Calculated properties

DFT (r2SCAN) gives Al1 Pt2 Rh1 (P4/mmm) (remark: without LO-TO splitting) a highest zone-center phonon frequency of 239 cm-1.

DFT (PBEsol) predicts that B3 N2 P1 (P3m1) has an elastic Debye temperature of 1260 K.

DFT (PBEsol) predicts that ordered Sc₀.₂₅In₀.₅Al₀.₂₅N (I4̄) has a bulk modulus of 153 GPa.

r²SCAN+D3(BJ) predicts that Bi3SbS4Te2 (Cm) (remark: doubtful: the cell and its end members may not have kept one structure) has an energy of mixing from Bi2S2Te and Sb2S2Te in the R3m structure of -7.857 meV/atom.

optB88-vdW predicts that Al3 As1 P1 Sb1 (C222) has a calculated band gap of 1.04 eV.

DD-RSH-CAM predicts that Au1 Br1 Cs2 (P4/mmm) has a calculated smallest direct gap of 3.893 eV.

vdW-DF-C09 predicts that PtCoO₂ delafossite (+2.4% (0001) biaxial strain) has a mean Fermi velocity of 6.303 10⁵ m/s, an energy relative to the unstrained cell of 14.97 meV/atom and a mean in-plane stress, positive in tension of 9.615 GPa.

HSE06+BSE gives hydrogen (H) (P6₃/mmc) a binding energy of the lowest direct exciton of 2.944 eV, an energy of the lowest bright exciton of 7.073 eV and a refractive index at 589 nm with excitons of 1.403. In experiments on H2 (solid, P63/mmc), the refractive index is 1.13 (at 514 nm, 4.4 K, parahydrogen).